Simulation summary

Formula  Case  Method  Remark  Result
adsorbate-free Ir (111) facet  Ti atom (in I2Ti; bonded to 2 I, and to 4 Ir of the surface) of reacted TiI4 (split into I2Ti (on Ir) and 2 × I (on Ir)), adsorption density 0.98 nm⁻²  RPBE ΔSCF on r2SCAN+rVV10 geometries  its lab check passed, but had no case like this; its calibration, in a metal, may not carry over; other products may be lower; less sure for a transition metal in a compound  EB(Ti 2p3/2) (EF = 0, calibrated to one experimental line) 454.36 eV
clean C54-TiSi2(001) slab  surface Ti atom (bonded to 7 Si, and to Cl and Al of the adsorbate; level with the adsorbate-free surface's top heavy atom) beside intact adsorbed AlCl3, adsorption density 0.64 nm⁻²  PBEsol ΔSCF on r2SCAN+rVV10 geometries  its lab check passed, but had no case like this; the thin slab distorts; the surface is metastable, as it has a lower form; its calibration, in a metal, may not carry over; at best metastable, as a reacted form is lower; a bond of the surface opens  EB(Ti 2p3/2) (EF = 0, calibrated to one experimental line) 453.95 eV
TiN(001)/a-Al2O3/TiN(001) stack with 5.2 extra O atoms per nm²  Ti atom (bonded to 5 N at 1.93 to 2.15 Å; 2.2 Å from the defect's centre; 0.3 Å into the electrode from the electrode's outer plane) at an O vacancy (1.9 Å into the amorphous Al2O3 from the electrode's outer plane) in a stack  r2SCAN ΔSCF  atoms' shifts narrowly missed their lab check; one small model of the interface; the stack has a lower, rebuilt form  EB(Ti 2p3/2) relative to EF, calibrated to one measured peak 455.34 eV; Ti 2p core-level shift (CLS) referenced to the mean binding energy within the electrode in the absence of the defect 0.31 eV
clean NiAl(110)  Ti atom (in I3Ti; bonded to 3 I, and to Ni of the surface) of reacted TiI4 (split into I3Ti (on Ni) and I (on Al and Ni)), adsorption density 1.08 nm⁻²  r2SCAN ΔSCF on r2SCAN+rVV10 geometries  its lab check passed, but had no case like this; its calibration, in a metal, may not carry over; other products may be lower; less sure for a transition metal in a compound  EB(Ti 2p3/2) (EF = 0, calibrated to one experimental line) 454.94 eV
clean TiN(100)  surface Ti atom (bonded to 5 N and H, and to C of the adsorbate; 0.1 Å below the adsorbate-free surface's top heavy atom) beside intact adsorbed GaEt3, adsorption density 0.86 nm⁻²  r2SCAN ΔSCF on r2SCAN+rVV10 geometries  its lab check passed, but had no case like this; its calibration, in a metal, may not carry over  EB(Ti 2p3/2) (EF = 0, calibrated to one experimental line) 454.80 eV
hydroxylated α-Al2O3 (0001) facet with bridge-bonded OH at a surface concentration of 15.3/nm²  Ti atom (bonded to 4 Cl, and to 3 O of the surface) of intact adsorbed TiCl4, adsorption density 0.73 nm⁻²  r2SCAN ΔSCF on r2SCAN+rVV10 geometries  its lab check passed, but had no case like this; its calibration, in a metal, may not carry over; less sure, as electrons probably drifted into a level that the hole pulls down; less sure for a transition metal in a compound  Ti 2p3/2 binding energy (referenced to the vacuum level of the adsorbate-free surface, calibrated to one measured line) 462.08 eV
bare monoclinic HfO2(001)  Ti atom (in Cl3Ti; bonded to 3 Cl, and to 2 O of the surface) of reacted TiCl4 (split into Cl3Ti (on Hf and O) and Cl (on Hf)), coverage 0.95 per nm²  r2SCAN ΔSCF on r2SCAN+rVV10 geometries  its lab check passed, but had no case like this; the surface is metastable, as it has a lower form; its calibration, in a metal, may not carry over; other products may be lower; less sure, as electrons probably drifted into a level that the hole pulls down; less sure for a transition metal in a compound  Ti 2p3/2 binding energy (referenced to the vacuum level of the adsorbate-free surface, calibrated to one measured line) 463.33 eV
monoclinic HfO2(010) sandwiched between TiN(001) electrodes with an excess of 7.5 O atoms/nm²  Ti atom (bonded to 3 O at 1.83 to 1.98 Å and 2 N at 2.05 to 2.08 Å; 0.8 Å outside the electrode's outer plane) in a stack  r2SCAN ΔSCF  atoms' shifts narrowly missed their lab check; one small model of the interface  EB(Ti 2p3/2) relative to EF, calibrated to one measured peak 456.40 eV; Ti 2p core-level shift (CLS) with respect to the mean line inside the electrode 1.26 eV
bare rutile-phase TiO2 (110) substrate  surface Ti atom (bonded to 5 O; 1.4 Å below the surface's top heavy atom; one of 6 alike)  r2SCAN ΔSCF on r2SCAN+rVV10 geometries  its calibration, in a metal, may not carry over; less sure, as electrons probably drifted into a level that the hole pulls down; less sure for a transition metal in a compound  Ti 2p3/2 core ionization energy (vacuum-level reference, calibrated using one measured peak) 463.79 eV
a-HfO2/a-SiO2 between TiN(001) electrodes with 1.7 extra O atoms per nm²  added Ti atom (bonded to 5 O at 1.92 to 2.14 Å and 1 N at 2.00 Å; 2.1 Å into the amorphous HfO2 from the electrode's outer plane) at Ti on Hf's site (2.1 Å into the amorphous HfO2 from the electrode's outer plane) in a stack  r2SCAN ΔSCF  atoms' shifts narrowly missed their lab check; one small model of the interface; includes a wider rearrangement of the stack; a final state screened by an electron from the metal, up to 1 eV under the poorly screened one  EB(Ti 2p3/2) relative to EF, calibrated to one measured peak 455.98 eV; Ti 2p core-level shift (CLS) referenced to the mean binding energy within the electrode in the absence of the defect 0.86 eV
amorphous Ta2O5 film with TiN(001) top and bottom electrodes  Ti atom (bonded to 5 N at 2.05 to 2.15 Å and 1 O at 2.21 Å; in the electrode's outer plane) in a stack  PBEsol ΔSCF on r2SCAN geometries  atoms' shifts narrowly missed their lab check; one small model of the interface  EB(Ti 2p3/2) relative to EF, calibrated to one measured peak 455.76 eV; Ti 2p core-level shift (CLS) with respect to the mean line inside the electrode 0.20 eV; initial-state shift ΔEB of the Ti 2p level relative to its mean in the interior of the electrode 0.21 eV; total minus initial-state Ti 2p core-level shift, both referenced to the mean line inside the electrode -0.01 eV
metal-insulator-metal stack (monoclinic HfO2(001), Ti3AlC(001) electrodes)  Ti atom (bonded to 2 C at 2.09 to 2.10 Å and 4 Al at 2.78 to 2.99 Å; 4.1 Å into the electrode from the electrode's outer plane) in a stack  r2SCAN ΔSCF  atoms' shifts narrowly missed their lab check; one small model of the interface; the stack's own moments are left out  EB(Ti 2p3/2) relative to EF, calibrated to one measured peak 454.22 eV; Ti 2p core-level shift (CLS) with respect to the mean line inside the electrode 0.05 eV